Within rVV10, Sn$_2$ZrSe$_4$Te$_2$ [No. 156] (under biaxial strain of +1.5% in the (0001) plane, other dimensions fixed) is found to have a lowest optical-branch frequency at the BZ center (negative for an imaginary mode) of 13.92 cm^-1. AuCsC$_2$ [No. 123] was studied in HSE06, where its lowest optical-branch frequency at the BZ center (negative for an imaginary mode) equals 23.15 cm^-1. Rh$_9$Ta$_2$Zr [No. 164] was studied in r2SCAN, where its lowest optical-branch frequency at the BZ center (negative for an imaginary mode) equals 97.60 cm^-1. ZnZr$_4$Mg [No. 123] was studied in SevenNet-l3i5 (machine-learned potential), where its lowest optical-branch frequency at the BZ center (negative for an imaginary mode) equals 65.90 cm^-1. Within PBEsol, Zn$_4$MoTi [No. 123] is found to have a lowest optical-branch frequency at the BZ center (negative for an imaginary mode) of 80.73 cm^-1, a phonon resistivity ρ$_{ph}$ perpendicular to c at T = 300 K of 14.42 μΩ-cm, a c-axis resistivity due to electron-phonon scattering at 300 K of 51.54 μΩ-cm, a λ of 0.442 and an electron mean free path (EMFP) at 300 K of 8.573 nm. Ni$_2$SrAs$_2$ [No. 139] (+1.5% (100) biaxial strain) was studied in PBEsol, where its lowest optical-branch frequency at the BZ center (negative for an imaginary mode) equals -47.53 cm^-1. Sr2CN2F2 [P-3m1] (+0.5% uniaxial strain along [1-100]) was studied in HSE06, where its lowest optical-branch frequency at the BZ center (negative for an imaginary mode) equals 72.01 cm^-1. Within r2SCAN, Hg$_2$Pb$_3$SSe$_4$ [No. 160] (in the unit cell of Cd$_3$Hg$_2$SSe$_4$) is found to have a lowest optical-branch frequency at the BZ center (negative for an imaginary mode) of -43.35 cm^-1. Al$_3$InP$_4$ [No. 38] was studied in PBEsol, where its lowest optical-branch frequency at the BZ center (negative for an imaginary mode) equals 63.53 cm^-1, its lattice thermal conductivity (κ$_{xx}$ + κ$_{yy}$ + κ$_{zz}$)/3 at 300 K equals 30.21 W/mK and its average κ$_L$ at 300 K (isotopically pure) equals 30.27 W/mK. Al$_2$CuMo [No. 123] was studied in EAM (force field) (remark: doubtful: it relaxed to a cell whose proportions differ from the given one's by over 8%), where its lowest optical-branch frequency at the BZ center (negative for an imaginary mode) equals 122.6 cm^-1. Within AM05, OsSi2 [Fm-3m] is found to have a lowest optical-branch frequency at the BZ center (negative for an imaginary mode) of 250.6 cm^-1. Within r2SCAN, AlGa$_2$B$_2$Sb$_5$ [No. 8] is found to have a lowest optical-branch frequency at the BZ center (negative for an imaginary mode) of 49.34 cm^-1.